Calculated properties

La6P3TeS2 (C2/m, No. 12) / r2SCAN+rVV10 / DOS(EF) 0.39 per eV per atom
Sc3Mg7 (C2/m, No. 12) / DFT-r2SCAN / DOS(EF) 0.70 per eV per atom